Simulation summary

| Crystal | Symmetry | Method | Result |
|---|---|---|---|
| orthorhombic CoRuIr | Cmcm, orthorhombic | DFT (r2SCAN) | Fermi-level DOS including spin-orbit effects 1.04 per eV per atom; cohesive energy Ec including the spin-orbit interaction 5.67 eV/atom |
| rhombohedral Y4Mg3Bi | R-3m, rhombohedral | DFT (r2SCAN) | Fermi-level DOS including spin-orbit effects 0.70 per eV per atom |
| monoclinic La3Zr2TaN6 | C2/m, monoclinic | DFT (r2SCAN) | Fermi-level DOS including spin-orbit effects 0.30 per eV per atom; cohesive energy Ec including the spin-orbit interaction 6.56 eV/atom |
| orthorhombic AuSb | Cmcm, orthorhombic | r²SCAN+rVV10 | Fermi-level DOS including spin-orbit effects 0.40 per eV per atom |
| tetragonal MnRuIr2 | I4/mmm, tetragonal | DFT (r2SCAN) | Fermi-level DOS including spin-orbit effects 0.79 per eV per atom; cohesive energy Ec including the spin-orbit interaction 5.74 eV/atom |
| Cs2PaNpSe6 | Fm-3m | r²SCAN+rVV10 | Fermi-level DOS including spin-orbit effects 0.66 per eV per atom |
| tetragonal Mn2Co2RhPtAl2 | P-4m2, tetragonal | DFT (r2SCAN) | Fermi-level DOS including spin-orbit effects 0.30 per eV per atom; cohesive energy Ec including the spin-orbit interaction 4.80 eV/atom |
| hexagonal Ni2NbSn | P63/mmc, hexagonal | DFT (r2SCAN) | Fermi-level DOS including spin-orbit effects 0.69 per eV per atom |
| tetragonal Pt6GaSn | I-42m, tetragonal | DFT (r2SCAN) | Fermi-level DOS including spin-orbit effects 0.43 per eV per atom |
| Ir2AgSn4 | R-3m | DFT (r2SCAN) | Fermi-level DOS including spin-orbit effects 0.41 per eV per atom |
| cubic Fr2KCdF6 | Fm-3m, cubic | DFT (r2SCAN) | Fermi-level DOS including spin-orbit effects 0.79 per eV per atom |
| tetragonal Sn5As4S | I4/mmm, tetragonal | DFT (r2SCAN) | Fermi-level DOS including spin-orbit effects 0.39 per eV per atom |
| La3RhBi | Cmcm | r²SCAN+rVV10 | Fermi-level DOS including spin-orbit effects 0.89 per eV per atom |
| tetragonal LaAuZn3 | I4mm, tetragonal | DFT (r2SCAN) | Fermi-level DOS including spin-orbit effects 0.71 per eV per atom |
| ScHfPTe | R3m | DFT (r2SCAN) | Fermi-level DOS including spin-orbit effects 0.12 per eV per atom |
| cubic MnCoRhSb | F-43m, cubic | DFT (r2SCAN) | Fermi-level DOS including spin-orbit effects 0.19 per eV per atom |
| Yb2NiIrO6 | C2/m | r²SCAN+U | Fermi-level DOS including spin-orbit effects 0.64 per eV per atom |
| Li4TaO5 | I4/m | DFT (r2SCAN) | Fermi-level DOS including spin-orbit effects 0.21 per eV per atom; cohesive energy Ec including the spin-orbit interaction 5.18 eV/atom |
| monoclinic ScZrTe4 | P2/m, monoclinic | r²SCAN+rVV10 | Fermi-level DOS including spin-orbit effects 0.34 per eV per atom |
| YSn2Se4 | Cmcm | r²SCAN+rVV10 | Fermi-level DOS including spin-orbit effects 0.36 per eV per atom |
| Ag2SbAsS4 | Imma | DFT (r2SCAN) | Fermi-level DOS including spin-orbit effects 0.03 per eV per atom |
| La3Pt4In7 | C2/m | DFT (r2SCAN) | Fermi-level DOS including spin-orbit effects 0.49 per eV per atom |
| monoclinic V2W3Mo2 | C2/m, monoclinic | DFT (r2SCAN) | Fermi-level DOS including spin-orbit effects 0.47 per eV per atom |
| tetragonal YbAu2 | I4/mmm, tetragonal | DFT (r2SCAN) | Fermi-level DOS including spin-orbit effects 1.94 per eV per atom |